Simulation summary

WMoO6 in Pm
functional: GGA-PBE
remark: doubtful: it includes the strain energy of another functional's geometry
E_rel (reference: P21/m ordering, 0% unlike pairs): -2.238 meV per atom